r2SCAN+rVV10 with HSE06 band edges run on Fm-3m PtIn2(111) contact on P-3m1 CaI2(0001) (remark: this method failed a lab check: a barrier's change between two metals on one substrate) finished: electron barrier = 1.13 eV, hole barrier = 3.15 eV
r2SCAN with HSE06 band edges run on Sb contact to InAlP2(001) (remark: this method failed a lab check: a barrier's change between two contacts on one III–V crystal; this method failed a lab check: a barrier's change between two nitrides or other such compounds on Si or Ge) finished: electron barrier = 1.13 eV, hole barrier = 1.10 eV
r2SCAN+rVV10 with HSE06 band edges run on I4_1md NbP(001) contact on Fd-3m Si(111) (remark: this method failed a lab check: a barrier's change between two metals on one substrate) finished: electron barrier = 0.244 eV, hole barrier = 0.872 eV
r2SCAN with HSE06 band edges run on WSi2 contact to ZnS(001) (remark: this method failed a lab check: a barrier's change between two contacts on one III–V crystal; this method failed a lab check: a barrier's change between two nitrides or other such compounds on Si or Ge) finished: electron barrier = 1.39 eV, hole barrier = 1.97 eV
r2SCAN+rVV10 with HSE06 band edges run on R-3m PdCoO2(0001) on F-43m ZnS(111)A (remark: this method failed a lab check: a barrier's change between two metals on one substrate) finished: electron barrier = 0.969 eV, hole barrier = 2.44 eV
r2SCAN+rVV10 with HSE06 band edges run on Fm-3m YH2(111) contact on Fm-3m CaF2(111), fit 2 (remark: this method failed a lab check: a barrier's change between two metals on one substrate) finished: electron barrier = 1.19 eV, hole barrier = 8.30 eV
r2SCAN+rVV10 with HSE06 band edges run on R-3m Sb(0001) contact on Fm-3m HgF2(111), fit 3 (remark: this method failed a lab check: a barrier's change between two metals on one substrate) finished: electron barrier = -0.266 eV, hole barrier = 2.75 eV
r2SCAN with HSE06 band edges run on Hf on CdSe(0001) (remark: this method failed a lab check: a barrier's change between two contacts on one III–V crystal; this method failed a lab check: a barrier's change between two nitrides or other such compounds on Si or Ge) finished: electron barrier = -0.234 eV, hole barrier = 1.65 eV
r2SCAN+rVV10 with HSE06 band edges run on Im-3m Fe(110) contact on Fm-3m SrO(100) (remark: this method failed a lab check: a barrier's change between two metals on one substrate) finished: electron barrier = 1.63 eV, hole barrier = 3.15 eV
r2SCAN+rVV10 with HSE06 band edges run on P6_3/mmc Ti3Al(0001) contact on F-43m CuBr(110) (remark: this method failed a lab check: a barrier's change between two metals on one substrate) finished: electron barrier = 1.18 eV, hole barrier = 1.01 eV
r2SCAN+rVV10 with HSE06 band edges run on Pm-3m YZn(100) on Fm-3m CaO(100), fit 2 (remark: this method failed a lab check: a barrier's change between two metals on one substrate) finished: electron barrier = 1.91 eV, hole barrier = 3.41 eV
r2SCAN+rVV10 with HSE06 band edges run on P6_3/mmc Sm(0001) contact on F-43m ZnS(110) (remark: this method failed a lab check: a barrier's change between two metals on one substrate; 4f levels left out) finished: electron barrier = 0.953 eV, hole barrier = 2.45 eV
r2SCAN+rVV10 with HSE06 band edges run on P42/mnm RuO2(100) on P42/mnm ZnF2(110), fit 3 (remark: this method failed a lab check: a barrier's change between two metals on one substrate) finished: electron barrier = 2.38 eV, hole barrier = 3.77 eV
r2SCAN with HSE06 band edges run on TiGe2 contact to CdSe(000-1) (remark: this method failed a lab check: a barrier's change between two contacts on one III–V crystal; this method failed a lab check: a barrier's change between two nitrides or other such compounds on Si or Ge) finished: electron barrier = 0.312 eV, hole barrier = 1.10 eV
r2SCAN with HSE06 band edges run on NiGa on InAs(110) (remark: this method failed a lab check: a barrier's change between two contacts on one III–V crystal; this method failed a lab check: a barrier's change between two nitrides or other such compounds on Si or Ge) finished: electron barrier = -0.445 eV, hole barrier = 0.695 eV
r2SCAN+rVV10 with HSE06 band edges run on I4/mmm La2BiO2(103) on Fm-3m Rb2O(111) (remark: this method failed a lab check: a barrier's change between two metals on one substrate) finished: electron barrier = 2.02 eV, hole barrier = 0.728 eV
r2SCAN+rVV10 with HSE06 band edges run on Ni(001) on SiO2(0001) (quartz structure) finished: electron barrier = 2.50 eV; vs experimental value: Ni on SiO2 (amorphous): Schottky barrier for electrons 3.7 eV (typical value)
r2SCAN+rVV10 with HSE06 band edges run on Pm-3m HfIr3(100) contact on Fm-3m CaS(100) (remark: this method failed a lab check: a barrier's change between two metals on one substrate) finished: electron barrier = 0.178 eV, hole barrier = 3.22 eV
r2SCAN+rVV10 with HSE06 band edges run on Fm-3m Ag(100) contact on Fm-3m MgS(100) (remark: this method failed a lab check: a barrier's change between two metals on one substrate) finished: electron barrier = 1.47 eV, hole barrier = 2.37 eV
r2SCAN+rVV10 with HSE06 band edges run on Fm-3m Au(100) on P4/nmm BiOBr(001) (remark: this method failed a lab check: a barrier's change between two metals on one substrate) finished: electron barrier = -0.254 eV, hole barrier = 3.05 eV
r2SCAN+rVV10 with HSE06 band edges run on Pmmn Cu3Al(100) contact on F-43m AlSb(111)B (remark: this method failed a lab check: a barrier's change between two metals on one substrate) finished: electron barrier = 1.12 eV, hole barrier = 0.434 eV
r2SCAN+rVV10 with HSE06 band edges run on P6_3/mmc Tc(10-10) contact on Fm-3m MgO(100) (remark: this method failed a lab check: a barrier's change between two metals on one substrate) finished: electron barrier = 3.27 eV, hole barrier = 3.42 eV
r2SCAN+rVV10 with HSE06 band edges run on Fm-3m ThSe(100) contact on R-3m Cs2O(0001) (remark: this method failed a lab check: a barrier's change between two metals on one substrate) finished: electron barrier = 1.61 eV, hole barrier = 0.657 eV
r2SCAN+rVV10 with HSE06 band edges run on Cmcm Zr3AlN(001) contact on F-43m SiC(110) (remark: this method failed a lab check: a barrier's change between two metals on one substrate) finished: electron barrier = 0.692 eV, hole barrier = 1.53 eV
r2SCAN+rVV10 with HSE06 band edges run on P6_3/mmc V2AlC(0001) contact on R-3c InF3(0001) (remark: this method failed a lab check: a barrier's change between two metals on one substrate) finished: electron barrier = 0.122 eV, hole barrier = 6.32 eV
r2SCAN+rVV10 with HSE06 band edges run on Fm-3m TiN(100) contact on Fd-3m Si(100) (remark: this method failed a lab check: a barrier's change between two metals on one substrate) finished: electron barrier = 0.652 eV, hole barrier = 0.464 eV; vs experimental value: TiN on Si: Schottky barrier for electrons 0.49 eV (n-type), Schottky barrier for holes 0.69 eV (p-type, as-deposited reactively sputtered TiN film)
r2SCAN+rVV10 with HSE06 band edges run on Fm-3m Co2MnSi(111) contact on Fm-3m CaF2(111) (remark: this method failed a lab check: a barrier's change between two metals on one substrate) finished: electron barrier = 2.66 eV, hole barrier = 6.83 eV
r2SCAN+rVV10 with HSE06 band edges run on I4/m Ti5Se4(100) contact on P6_3mc AlN(11-20) (remark: this method failed a lab check: a barrier's change between two metals on one substrate) finished: electron barrier = 2.65 eV, hole barrier = 3.00 eV
r2SCAN+rVV10 with HSE06 band edges run on P4/mmm MnIr(110) on F-43m BN(110) (remark: this method failed a lab check: a barrier's change between two metals on one substrate) finished: electron barrier = 3.28 eV, hole barrier = 2.51 eV
r2SCAN+rVV10 with HSE06 band edges run on Fm-3m PtIn2(110) contact on Fm-3m SrSe(100) (remark: this method failed a lab check: a barrier's change between two metals on one substrate) finished: electron barrier = 0.966 eV, hole barrier = 1.97 eV
r2SCAN+rVV10 with HSE06 band edges run on P63/mmc Ti(0001) on P-3m1 Ba5Nb4O15(0001) (remark: this method failed a lab check: a barrier's change between two metals on one substrate) finished: electron barrier = 0.487 eV, hole barrier = 3.61 eV
r2SCAN+rVV10 with HSE06 band edges run on Pm-3m HfIr3(111) contact on 4H SiC(11-20) (remark: this method failed a lab check: a barrier's change between two metals on one substrate) finished: electron barrier = 1.27 eV, hole barrier = 1.87 eV